{"formula": "Pd8Pt4Ti3Zr", "sg": "#139", "xc": "r²SCAN+SOC", "E_mix (ref. ZrPtPd2 and TiPtPd2, both P4/mmm) [meV per atom]": 4.218}